First-principles data

r2SCAN with HSE06 band edges run on Cu3NbS2Se2 (Cmm2), F at the Se position (FSe) finished: (0/+1) CTL above the VBM = 1.52 eV, (0/+1) CTL below the CBM = 0.80 eV, (-1/0) CTL above the VBM = 2.26 eV, (-1/0) CTL below the CBM = 0.06 eV
HSE06 run on YSbSe3 (P21/m), Mg on Y's site finished: (-1/0) CTL above the VBM = 0.04 eV, (-1/0) CTL below the CBM = 1.30 eV
HSE06 run on CuInMg2S4 (I-42m), Zn at the Cu position (ZnCu) (remark: further charges may be stable) finished: (0/+1) CTL above the VBM = 2.35 eV, (0/+1) CTL below the CBM = 0.05 eV
DD-RSH-CAM run on Sn2O(SO4) (P-421c), interstitial O finished: (-2/0) CTL above the VBM = 3.13 eV, (-2/0) CTL below the CBM = 2.69 eV
HSE06 run on KY3F10 (Fm-3m), F vacancy, site 48h at 0 0.17 0.17 (remark: further charges may be stable) finished: (0/+1) CTL above the VBM = 7.54 eV, (0/+1) CTL below the CBM = 1.63 eV, (-1/0) CTL above the VBM = 8.23 eV, (-1/0) CTL below the CBM = 0.93 eV
r2SCAN with HSE06 band edges run on tetragonal O3SrTi, La at the Sr position (LaSr) (remark: further charges may be stable; By its imaginary polar vibration the perfect crystal would distort at 0 K, and these numbers are for the undistorted form) finished: (0/+1) CTL above the VBM = 3.38 eV, (0/+1) CTL below the CBM = 0.00 eV
r2SCAN+rVV10 with HSE06 band edges run on CuAu-I ordered In0.5Ga0.5As, H interstitial defect (H_i) (remark: further charges may be stable) finished: (-1/+1) CTL above the VBM = 0.68 eV, (-1/+1) CTL below the CBM = 0.02 eV
r2SCAN+rVV10 with HSE06 band edges run on BeHg2Te3 (Cmc21), N at the Te position (NTe), 4a site at (0, 0.37, 0.84) finished: (-1/0) CTL above the VBM = 0.02 eV, (-1/0) CTL below the CBM = 1.20 eV